Simulation summary

Q: What does r²SCAN+rVV10 give for the reaction SiH4(g) → SiH3* + H* (dissociative adsorption; SiH3 goes to the In adatom and H to the In rest atom) at an adatom and the nearest rest atom (bare In and bare In) on bare InN(0001)-2×2 surface with In adatoms (1.30 nm² cell) (remark: other bonds change too)?
A: The Si–In distance for the bond formed in the reaction, in the product is 3.07 Å and the H–In distance for the bond formed in the reaction, in the product is 1.74 Å.